{"compound": "tetragonal ScPd₆Sn", "space_group": "P4/mmm", "system": "(001) face", "method": "r2SCAN", "E_surf [J/m^2]": 1.67}
{"compound": "rhombohedral CdSn₂As₂", "space_group": "R-3m", "system": "(01-18) face", "method": "r2SCAN", "E_vac − E_F [eV]": 4.28}
{"compound": "monoclinic Zr₃₂GeTe₃₁", "space_group": "Cm", "method": "r2SCAN, from the elastic constants", "longitudinal elastic wave velocity of the polycrystalline aggregate [km/s]": 4.64, "polycrystalline shear wave velocity v_s [km/s]": 2.60, "elastic Debye temperature [K]": 292}
{"compound": "orthorhombic CuGaSe₂", "space_group": "Pna2₁", "method": "r2SCAN+rVV10", "bulk modulus B_0 [GPa]": 72, "measured": "CuGaSe2 (chalcopyrite, I-42d): bulk modulus 71 GPa"}
{"compound": "Sc2ZnN", "space_group": "Cmcm", "system": "interstitial N", "method": "r2SCAN", "single-atom nitrogen binding energy in the host [eV]": 2.85, "relaxation volume Ω_rel of an interstitial nitrogen atom [Å^3]": 1.5, "change in total magnetic moment of the cell on adding one N atom [Bohr magnetons]": 0.00}
{"compound": "tetragonal CeRhGe₃", "space_group": "I4mm", "system": "(110) face", "method": "r2SCAN", "E_surf [J/m^2]": 1.18}
{"compound": "trigonal CuScS₂", "space_group": "P3m1", "method": "PBEsol", "hydrogenic donor binding energy [meV]": 33.4, "effective Bohr radius of a hydrogenic donor [angstrom]": 10.6, "effective static dielectric constant seen by a point charge": 19.6}
{"compound": "cubic Co₇SnSi₁₆", "space_group": "Fm-3m", "system": "(111) face, spin-restricted", "method": "r2SCAN", "E_surf [J/m^2]": 1.18}
{"compound": "monoclinic Rb₂BaNb₂O₇", "space_group": "C2/m", "method": "r2SCAN", "hole polaron level depth (ε_pol − E_VBM) [eV]": 1.74, "self-trapping energy of the hole polaron [eV]": 0.66, "depth of the self-trapped hole level on O [eV]": 1.74}
{"compound": "rhombohedral FeZrF₆", "space_group": "R-3", "method": "r2SCAN+rVV10", "bulk modulus B_0 [GPa]": 22}
{"compound": "monoclinic Cu₃SnP₇", "space_group": "P2₁/m", "method": "r2SCAN", "mean atomic volume [Å3/atom]": 17.6}
{"compound": "rhombohedral Li₅BrCl₄", "space_group": "R-3m", "method": "r2SCAN", "ΔE_f [eV/atom]": -2.00}